First-principles data

| crystal | space group | functional | remark | theoretical density [g/cm³] |
|---|---|---|---|---|
| LiGdSn | No. 186 | DFT-r2SCAN | - | 6.58 |
| KYP2O7 | No. 63 | DFT-r2SCAN | elastically unstable | 3.10 |
| Fe3Pt2 | No. 123 | DFT-r2SCAN | - | 13.7 |
| Sr2TaMoO6 | No. 87 | r2SCAN+U | - | 6.93 |
| U2Ta6O19 | No. 63 | r2SCAN+U | - | 8.94 |
| C9H13N3OSSn | No. 4 | r2SCAN+rVV10 | - | 1.78 |
| AsTeO5 | C2/c | DFT-r2SCAN | - | 4.60 |
| Cs2Pt(CN)4Br2 | No. 15 | DFT-r2SCAN | - | 3.80 |
| Ba3Pd2In4 | No. 12 | DFT-r2SCAN | - | 6.50 |
| AlSn4Sb5 | No. 160 | r2SCAN+rVV10 | - | 4.89 |
| U4Os7Ge6 | Im-3m | DFT-r2SCAN | - | 15.5 |
| Sr2PdPt3Sn4 | P-4m2 | DFT-r2SCAN | - | 9.61 |
| NASICON Na4Zr2Si3O12 | - | DFT-r2SCAN | - | 3.39 |
| SrLaCuTe2S | No. 63 | r2SCAN+rVV10 | - | 5.72 |
| CuRuTaO6 | No. 102 | DFT-r2SCAN | - | 7.49 |
| Zr2TiAg2 | No. 65 | DFT-r2SCAN | - | 7.35 |
| Rh2Al3 | No. 139 | DFT-r2SCAN | elastically unstable | 6.95 |
| UP2S6 | No. 84 | r2SCAN+rVV10 | - | 3.59 |
| KTbP2O7·2H2O | No. 14 | DFT-r2SCAN | - | 3.30 |
| Ba2Rh2Ga | No. 166 | r2SCAN+rVV10 | elastically unstable | 5.88 |
| Sc3MoO7 | No. 20 | r2SCAN+U | - | 4.54 |
| ZnCrF5 | No. 15 | r2SCAN+U | elastically unstable | 4.15 |
| CrTiF6 | C2/m | r2SCAN+U | - | 3.37 |
| MnOF3 | No. 15 | r2SCAN+U+rVV10 | - | 3.16 |